Simulation summary

Task: estimate the r2SCAN result for TiNiZn3 (Pm-3m).
Answer: bulk modulus 135 GPa

Task: estimate the r2SCAN+rVV10 result for bromine (Cmce).
Answer: bulk modulus 15 GPa
In the lab, Br (Cmce) shows a bulk modulus of 13.3 GPa (solid, pressure derivative assumed 5.2, diamond-anvil XRD).

Q: What does r2SCAN+rVV10 give for C3H5N4NaO6 (P21/c)?
A: The bulk modulus is 21 GPa.

Task: estimate the r2SCAN result for paraelectric hexagonal YGaO3.
Answer: bulk modulus 180 GPa

Q: What does r2SCAN give for Ca2Bi2O5 (P-1)?
A: The bulk modulus is 48 GPa.

Task: estimate the r2SCAN result for MgRuSn4 (I4/mcm).
Answer: bulk modulus 85 GPa

Task: estimate the r2SCAN result for Ca4Ag3Zn (Pmm2).
Answer: bulk modulus 37 GPa

Task: estimate the r2SCAN result for La2Sc4Ge3O2 (I4/mmm).
Answer: bulk modulus 90 GPa

Task: estimate the r2SCAN result for Sc6BiP2S3 (C2/m).
Answer: bulk modulus 90 GPa

Task: estimate the r2SCAN+U result for Mg2SnVO6 (P1).
Answer: bulk modulus 180 GPa

Q: What does r2SCAN give for CaPd2Si (Pnma)?
A: The bulk modulus is 110 GPa.

Task: estimate the r2SCAN result for La2Pd4Ga3Si (P-4m2).
Answer: bulk modulus 111 GPa

Q: What does r2SCAN+rVV10 give for Ba2La4As3O2 (I4/mmm)?
A: The bulk modulus is 62 GPa.

Task: estimate the r2SCAN result for Ca5Ag4Al (P4/mmm).
Answer: bulk modulus 40 GPa

Task: estimate the r2SCAN result for cryolite-type sodium hexafluorogallate.
Answer: bulk modulus 55 GPa

Task: estimate the r2SCAN result for SrCaSn2O6 (Pmn21).
Answer: bulk modulus 163 GPa

Q: What does r2SCAN give for LaYNi2 (Amm2)?
A: The bulk modulus is 67 GPa.

Task: estimate the r2SCAN+U result for Mn2WO5 (C2/c).
Answer: bulk modulus 148 GPa

Task: estimate the r2SCAN result for BiMgO3 (P21/c).
Answer: bulk modulus 140 GPa

Task: estimate the r2SCAN+rVV10 result for Sb2TeSe2 (R-3m).
Answer: bulk modulus 34 GPa

Q: What does r2SCAN give for HfTiSi (P4/nmm)?
A: The bulk modulus is 144 GPa.

Q: What does r2SCAN give for Ba2ZnGa (P21/m)?
A: The bulk modulus is 24 GPa.

Task: estimate the r2SCAN result for AgMnSe2 (R3m).
Answer: bulk modulus 63 GPa

Task: estimate the r2SCAN+U result for FeInO3 (R-3).
Answer: bulk modulus 194 GPa